[DFT-r2SCAN] rhombohedral Mg2Fe3Ga intermetallic in R-3m: average DOS within approximately ±0.2 eV of the Fermi level = 0.580 states/eV per atom, spin polarization near the Fermi level = -58.95 %, largest atomic spin magnetic moment = 2.710 μ_B, orbital magnetic moment μ_L of the most magnetic species = 0.053 μ_B
[DFT-r2SCAN] TaPt2S4Te2 in C2/m, +3% biaxial strain in the (001) plane: maximum first-shell S–neighbour separation r_max = 2.468 Å, lattice strain Δd/d_0 of the (001) planes = -2.893 %
[DFT-HSE06] tetragonal Ac2HfN2S2 in I4/mmm, uniaxial strain ∥ [001]: -1.5%: length of lattice vector a = 4.304 Å, c-axis lattice parameter = 14.89 Å, D_calc = 8.722 g/cm^3, average nearest-neighbor distance ⟨d_NN⟩ = 2.466 Å, shortest center-to-vertex distance in the S coordination polyhedron = 2.603 Å, maximum first-shell S–neighbour separation r_max = 2.603 Å
[DFT-PBEsol] monoclinic MnSe4Si in C2/m: magnetic moment per atom = 0.48 μ_B/atom